Simulation summary

[r²SCAN+SOC] Zr2ZnN [P63/mmc], neutral Zr vacancy, 32-atom cell: density of electronic states g(E) within roughly 0.4 eV on either side of the Fermi level = 0.476 states/eV per atom
[HSEsol] ordered TiNbSi1.25Ge0.75 [Pm], neutral V_Ge defect (site 2 of 3), 32-atom simulation cell: density of electronic states g(E) within roughly 0.4 eV on either side of the Fermi level = 0.473 states/eV per atom
[rev-vdW-DF2] TaW2MoAs6 [Cm], neutral Ta_W defect (6-fold site), 30-atom simulation cell: density of electronic states g(E) within roughly 0.4 eV on either side of the Fermi level = 0.427 states/eV per atom
[r²SCAN+D3(BJ)-ATM] Ca2Cu3Ge [P63/mmc]: density of electronic states g(E) within roughly 0.4 eV on either side of the Fermi level = 0.391 states/eV per atom
[hybrid DFT (HSE06)] Sr3LiIn2 [P2/m]: density of electronic states g(E) within roughly 0.4 eV on either side of the Fermi level = 0.623 states/eV per atom
[HISS] Y2Rh3Si [R-3m], neutral V_Si defect, 24-atom simulation cell: density of electronic states g(E) within roughly 0.4 eV on either side of the Fermi level = 0.353 states/eV per atom
[hybrid DFT (HSE06)] Sc4PS4 [I4/m], neutral V_P defect, 36-atom simulation cell: density of electronic states g(E) within roughly 0.4 eV on either side of the Fermi level = 0.351 states/eV per atom
[optB88-vdW] BaPdAg2Ga4 [R-3m], Li_Pd defect, 1 of 4 replaced: density of electronic states g(E) within roughly 0.4 eV on either side of the Fermi level = 0.394 states/eV per atom
[N12] Ti2GaN MAX phase, Zn_Ga defect, 1 of 8 replaced: density of electronic states g(E) within roughly 0.4 eV on either side of the Fermi level = 0.448 states/eV per atom
[DFT (PBEsol)] V5S4 [I4/m]: density of electronic states g(E) within roughly 0.4 eV on either side of the Fermi level = 0.615 states/eV per atom
[BLYP] TiTa2 [I4/mmm], Sn_Ta defect, 1 of 18 replaced: density of electronic states g(E) within roughly 0.4 eV on either side of the Fermi level = 1.442 states/eV per atom
[rev-vdW-DF2] ordered Hf0.8Zr0.2Se1.6Te0.4 [P3m1], neutral V_Se defect (site 5 of 8), 45-atom simulation cell: density of electronic states g(E) within roughly 0.4 eV on either side of the Fermi level = 0.295 states/eV per atom
[DFT (r2SCAN)] ordered Ta0.25Nb0.75Co2 [P3m1], neutral Co_Nb defect (next to 12 Co, 3 Nb and 1 Ta), 36-atom simulation cell: density of electronic states g(E) within roughly 0.4 eV on either side of the Fermi level = 1.126 states/eV per atom, spin polarization P close to the Fermi level = -23.30 %, total spin magnetic moment of the cell = 44.44 μ_B, largest on-site spin moment = 1.806 μ_B
[hybrid DFT (HSE06)] Sr2Au3Sn4Ge [C222], Pt_Au defect (5-fold site), 1 of 9 replaced: density of electronic states g(E) within roughly 0.4 eV on either side of the Fermi level = 0.295 states/eV per atom
[hybrid DFT (HSE06)] YCu4 [Fmmm], Zr substituting for Y, 1 in 6: density of electronic states g(E) within roughly 0.4 eV on either side of the Fermi level = 0.377 states/eV per atom
[r²SCAN+SOC] Hf2TaNb3C6 [P-3m1]: density of electronic states g(E) within roughly 0.4 eV on either side of the Fermi level = 0.295 states/eV per atom
[BLYP] La2FeZnC [P4/mmm], Ga_Zn defect, 1 of 6 replaced (remark: doubtful: the cells may be in different spin or electronic states, so their differences needn't come from the stated change): density of electronic states g(E) within roughly 0.4 eV on either side of the Fermi level = 0.710 states/eV per atom, spin polarization P close to the Fermi level = -9.55 %, total spin magnetic moment of the cell = 2.485 μ_B, largest on-site spin moment = 0.966 μ_B
[AM05] Ag2Co6CuIrAl6 [I4mm]: density of electronic states g(E) within roughly 0.4 eV on either side of the Fermi level = 0.841 states/eV per atom, spin polarization P close to the Fermi level = -47.05 %, largest on-site spin moment = 1.645 μ_B
[MS2] MoWFe6Si4 [I4/mmm]: density of electronic states g(E) within roughly 0.4 eV on either side of the Fermi level = 0.438 states/eV per atom
[DFT (PBEsol)] MnPtCu2 [P4/mmm], neutral Pt vacancy, 32-atom cell: density of electronic states g(E) within roughly 0.4 eV on either side of the Fermi level = 0.440 states/eV per atom, spin polarization P close to the Fermi level = -33.64 %, total spin magnetic moment of the cell = 35.83 μ_B, largest on-site spin moment = 3.778 μ_B
[vdW-DF] TaSi3Ge4 [P-43m]: density of electronic states g(E) within roughly 0.4 eV on either side of the Fermi level = 0.511 states/eV per atom, max. Γ phonon freq. (computed cell) = 342.0 cm^-1, ΔE_mix vs. F-43m SiGe and F-43m TaGe = 125.5 meV/atom
[hybrid DFT (HSE06)] Ti6Ga2C [P4/mmm], Nb_Ti defect (12-fold site), 1 of 24 replaced: density of electronic states g(E) within roughly 0.4 eV on either side of the Fermi level = 0.656 states/eV per atom
[DFT (r2SCAN)] LaAuSi [P-6m2]: density of electronic states g(E) within roughly 0.4 eV on either side of the Fermi level = 0.570 states/eV per atom
[hybrid DFT (HSE06)] Sn2Pb3Se5S [C2/m]: density of electronic states g(E) within roughly 0.4 eV on either side of the Fermi level = 0.167 states/eV per atom
[SOGGA] AgNiTe2 [R-3m], Mg_Ag defect, 1 of 7 replaced: density of electronic states g(E) within roughly 0.4 eV on either side of the Fermi level = 0.545 states/eV per atom
[r²SCAN+rVV10] CrGeO4 [I4_1md]: density of electronic states g(E) within roughly 0.4 eV on either side of the Fermi level = 0.159 states/eV per atom, spin polarization P close to the Fermi level = 99.08 %, largest on-site spin moment = 1.897 μ_B
[DFT (PBEsol)] ScCu2Si [Cmcm], neutral Si vacancy, 32-atom cell: density of electronic states g(E) within roughly 0.4 eV on either side of the Fermi level = 0.448 states/eV per atom
[OFR2] Zr2Ta2AlC3 [P3m1], neutral V_Al defect (next to 6 Al and 6 Zr), 48-atom simulation cell: density of electronic states g(E) within roughly 0.4 eV on either side of the Fermi level = 0.421 states/eV per atom
[hybrid DFT (HSE06)] HfTiNi4 [F-43m], Pt substituting for Ni, 1 in 16: density of electronic states g(E) within roughly 0.4 eV on either side of the Fermi level = 0.515 states/eV per atom
[DFT (r2SCAN)] La2Ni3RhGe4 [C222]: density of electronic states g(E) within roughly 0.4 eV on either side of the Fermi level = 0.588 states/eV per atom
[DFT (PBEsol)] Ca2LaYGa4Si3Ge [Cm]: density of electronic states g(E) within roughly 0.4 eV on either side of the Fermi level = 0.361 states/eV per atom, ΔE_mix vs. C2/m Ca2LaYGa4Si4 and C2/m Ca2LaYGa4Ge4 = 1.959 meV/atom
[GAM] Ni3In [P6_3/mmc]: density of electronic states g(E) within roughly 0.4 eV on either side of the Fermi level = 1.179 states/eV per atom, spin polarization P close to the Fermi level = -31.24 %, largest on-site spin moment = 0.197 μ_B